Computed values

- tetragonal Li₂LaYS₄ [I4̄m2]: HSE06 calculated band gap 3.06 eV
- trigonal HfMo₃Se₂Te₆ [P3m1], +2.4% uniaxial strain along [0001]: LAK calculated band gap 0.00 eV